Crystal & Symmetry & Case & Theory & Remark & Result \\
\hline
InAl$_7$N$_8$ & Cm & Mn-on-Al substitution, ordered alloy, Wyckoff position 4b, coordinated by 4 N at an average distance of 1.90 Å & DD-RSH-CAM & a charge may not be stable; this method missed its lab check & highest stable charge 2 e \\
Mo(110)-(2×1)-O (0.5 ML, threefold hollow sites) after adsorption of 10.7 F atoms/nm² & - & reaction 1/2 F2(g) → F(surface), 1.12 nm² slab cell & r2SCAN+rVV10 & this method missed its lab check; a rebuilt layer, which a real surface needn't reach & mean reaction energy (from zero up to this coverage) -3.72 eV; mean reaction energy (from 7.2 per nm² up to this coverage) -3.07 eV \\
gaseous RhH(NH2)Cl(CO) & - & - & ωB97X-D3(BJ) & - & dipole moment 3.81 D \\
transition state of the gas-phase oxidative addition Ir(acac)(cod) + Si2H6 → Ir(SiH3)2(acac)(cod) & - & singlet path; acac: acetylacetonate, cod: 1,5-cyclooctadiene & ωB97X-D3(BJ) & - & Si-Si distance (breaking bond) 2.37 Å; Si-Si Mayer bond order (breaking bond) 0.88; Ir-Si distance (shorter forming bond) 2.79 Å; Ir-Si Mayer bond order (shorter forming bond) 0.29; Ir-Si distance (longer forming bond) 3.07 Å; Ir-Si Mayer bond order (longer forming bond) 0.12 \\
the reaction IrCp(CO)2(g) + 23/4 O2(g) → Ir(s) + 5 CO2(g) + 2 CO(g) + H2(g) + 3/2 H2O(g) & - & - & CCSD(T) with measured sublimation enthalpies & - & reaction enthalpy at 298 K -24.74 eV \\
the gas-phase ion-pair formation e⁻ + TiF4(AsH3) → TiF3(AsH3)⁺ + F⁻ + e⁻ & - & - & PBE0-D3(BJ)//ωB97X-D3(BJ) & not checked against measurements & thermochemical threshold energy at 0 K 9.50 eV \\
amorphous InGaZnO4 of low density (5.24 g/cm³) & - & O vacancy (charge +1; the missing O was bonded to 2 Ga and 2 Zn; nearest metals Ga at 1.7 Å, Zn at 2.1 Å, Zn at 2.3 Å, Ga at 2.6 Å and Zn at 3.5 Å) & LAK on r2SCAN geometries & not checked against measurements; a learned potential made the glass; the structure isn't a minimum in HSE06; this form is never the stable one in HSE06 & standard deviation of the whole ESR pattern from In, Ga and H hyperfine splittings 77.4 mT; standard deviation of the whole ESR pattern from In, Ga and H hyperfine splittings (without the nucleus that adds most) 18.8 mT; participation ratio of the spin (as a share of a cell of about 170 atoms) 0.039 \\
bare (0001)-oriented β-Si$_3$N$_4$ surface & - & Br atom (bonded to Si of the surface) of reacted HBr (split into Br (on Si) and H (on N)), at a coverage of 0.67/nm² & PBEsol ΔSCF on r2SCAN+rVV10 geometries & not checked against measurements; the surface is metastable, as it has a lower form; other products may be lower & core-level Br 3d5/2 binding-energy shift (relative to Br bonded to H in gaseous HBr) -2.31 eV \\
isolated neutral Zr–Pb atom pair & - & lowest-lying state found, measured from the free-atom dissociation limit & scalar-relativistic CCSD(T) & not checked against measurements; lacks spin-orbit coupling, which matters here & interaction energy (2 Å apart) 4.140 eV; interaction energy (2.2 Å apart) 0.316 eV; interaction energy (2.4 Å apart) -1.060 eV \\
the gas-phase dissociative electron attachment e⁻ + SiH2(C2H4) → SiH(C2H4)⁻ + H & - & - & B2GP-PLYP-D3(BJ)//ωB97X-D3(BJ) & not checked against measurements & thermochemical threshold energy at 0 K 2.22 eV \\
isolated neutral H–Li atom pair & - & lowest-lying state found, measured from the free-atom dissociation limit & scalar-relativistic LDA & not checked against measurements & interaction energy (0.6 Å apart) 11.30 eV; interaction energy (0.7 Å apart) 6.728 eV; interaction energy (0.8 Å apart) 3.572 eV; interaction energy (0.9 Å apart) 1.389 eV; interaction energy (1 Å apart) -0.111 eV; interaction energy (1.1 Å apart) -1.127 eV \\
the gas-phase reaction MoOCl4 + HOSiH2OSiH2OH → MoO(OSiH2OSiH2OH)Cl3 + HCl & - & path: proton relay through the neighboring OH; second reactant: a molecular model of a pair of neighbouring silanols; surface modeled: silica & transition-state theory with Eckart tunneling on ωB97M-V//ωB97X-D3(BJ) & not checked against measurements; the direct proton transfer may be lower & log10 of the rate constant in cm³ molecule⁻¹ s⁻¹ (100 °C, high-pressure limit) -17.5; log10 of the rate constant in cm³ molecule⁻¹ s⁻¹ (200 °C, high-pressure limit) -17.4; log10 of the rate constant in cm³ molecule⁻¹ s⁻¹ (300 °C, high-pressure limit) -17.3; log10 of the rate constant in cm³ molecule⁻¹ s⁻¹ (400 °C, high-pressure limit) -17.2 \\
hydroxylated (0001) surface of α-Al$_2$O$_3$ with OH coverages of 5.1 nm⁻² (terminal) and 5.1 nm⁻² (bridging) & - & - & PBEsol ΔSCF on r2SCAN+rVV10 geometries & - & core-level O 1s binding energy (interior line, about 6 Å deep, from the vacuum level, calibrated to one measured line) 536.51 eV \\
isolated neutral Mg–Lu atom pair & - & lowest-lying state found, measured from the free-atom dissociation limit & scalar-relativistic LDA & not checked against measurements & interaction energy (0.25 Å apart) 8121.6 eV; interaction energy (0.3 Å apart) 5174.6 eV; interaction energy (0.35 Å apart) 3424.5 eV; interaction energy (0.4 Å apart) 2364.0 eV; interaction energy (0.45 Å apart) 1685.5 eV; interaction energy (0.5 Å apart) 1224.7 eV \\
H$_3$O⁺-promoted hydrolysis of the Ge–Cl bond of Ge(OH)$_3$-Cl in aqueous acid & - & 3 additional explicit H₂O, etchant at 1 mol L⁻¹, associative reaction path & ωB97M-V/C-PCM//B3LYP-D4 & this method missed its lab check; probably too high, as the hydronium must stay beside the bond & Gibbs energy of the reactant complex relative to the separated reactants (25 °C) 32.8 kJ/mol; Gibbs energy of the first transition state relative to the separated reactants (Ge-O forms, 25 °C) 47.3 kJ/mol; Gibbs energy of the first intermediate relative to the separated reactants (adduct, 25 °C) 48.8 kJ/mol; Gibbs energy of the second intermediate relative to the separated reactants (adduct, 25 °C) 81.7 kJ/mol; Gibbs energy of the third transition state relative to the separated reactants (Ge-Cl breaks, 25 °C) 89.4 kJ/mol; Gibbs energy of the product complex relative to the separated reactants (25 °C) 77.0 kJ/mol \\
gaseous B(NH2)2 & - & name: diamidoboron & B2GP-PLYP-D3(BJ)//ωB97X-D3(BJ) & not checked against measurements & vertical ionization energy 7.77 eV; adiabatic ionization energy 5.78 eV; adiabatic electron affinity -0.02 eV; anion vertical detachment energy 0.17 eV \\